Mg2GeO4 (Cmc21) by DFT (LDA) → calculated E_g 3.4 eV [experiment: Mg2GeO4 (spinel, Fd-3m): optical gap 5.1 eV (film, spectroscopic ellipsometry)]
Y2NiAuC (P4/mmm) by DFT-HSE06 → volume 18 A^3/atom
RbIn2IBr2 (I4/mmm) by PET-MAD-S 1.6 (machine-learned potential) → volume 41 A^3/atom
Sr2CuSi (R3m), with the lattice vectors of Sr2CuGa by DFT-r2SCAN → spin polarization around the Fermi energy 0.80 %, maximum spin magnetic moment on a single atom 0.038 μB, direction-averaged Drude plasma frequency 2.580 eV